DFT results

With r2SCAN, we obtain for As4Ge2HgMg (I-4) (-1.2% strain applied along the [001] axis) an energy relative to the unstrained structure of 0.517 meV per atom and an axial stress under uniaxial loading (tensile positive) of -0.543 GPa.